Computed values

hydrogen at an interstitial site near the junction of orthorhombic-phase Hf0.5Zr0.5O2(100) and amorphous SiO2, on the a-SiO2 side, 6.4 Å from interface 1, bonds: 1 O at charge +1, 1 Si at charge -1; HSE06 hybrid DFT (remark: one site in one model; shallow levels aren't counted; its depth differs with its charge); thermodynamically stable charge state at EF = E_VBM of orthorhombic Hf0.5Zr0.5O2 1 e; thermodynamically stable charge state at EF = E_CBM of orthorhombic Hf0.5Zr0.5O2 -1 e
O vacancy near the interface of orthorhombic Hf0.5Zr0.5O2(100) on amorphous Al2O3, site 2.8 Å inside orthorhombic Hf0.5Zr0.5O2, counted from interface 2, coordinated to 2 Hf and 2 Zr; HISS (remark: one site in one model; shallow levels aren't counted); thermodynamically stable charge state at EF = E_VBM of orthorhombic Hf0.5Zr0.5O2 2 e; thermodynamically stable charge state at EF = E_CBM of orthorhombic Hf0.5Zr0.5O2 -2 e